{"compound": "Li3CuHgZnSnSiS8", "space_group": "P1", "method": "DFT-HSE06", "calculated band gap [eV]": 2.37}
{"compound": "In4Se3S3", "space_group": "I41md, no. 109", "method": "r2SCAN+rVV10", "calculated band gap [eV]": 0.90}